| compound | case | theory | I–Si–I angle [degrees] |
|---|---|---|---|
| gaseous SiHBrI2⁻ | doublet, anion of: bromodiiodosilane | ωB97X-D3(BJ) | 150 |